{"compound": "α-cristobalite SiO2(101) surface with 2.4 OSi(CH3)3 and 2.4 OH groups per nm²", "system": "F atom (bonded to Si of the surface; one of 2 alike) of reacted ClF3 (split into CH3Cl (with CH3 from the slab, with no bond to the surface), CH3F (with CH3 from the slab, with no bond to the surface) and 2 × F (on Si)), coverage 0.61 per nm²", "method": "r²SCAN ΔSCF on r²SCAN+rVV10 geometries", "remark": "not checked against measurements; one of several forms of this termination; other products may be lower", "ΔE_B(F 1s) vs. the mean for inequivalent Cl-bound F in ClF3(g) [eV]": -2.17, "initial-state part of the F 1s shift (relative to F bonded to Cl in gaseous ClF3, the mean over its unlike such atoms) [eV]": -2.06, "final-state (screening) part of the F 1s shift (relative to F bonded to Cl in gaseous ClF3, the mean over its unlike such atoms) [eV]": -0.11}